DFT results

compound & symmetry & functional & average volume per atom [A^3/atom] \\
\hline
BiCrOsO6 & P-31c & r2SCAN+U & 12.4 \\
CaAg4In4 & I4/m & r2SCAN & 23.1 \\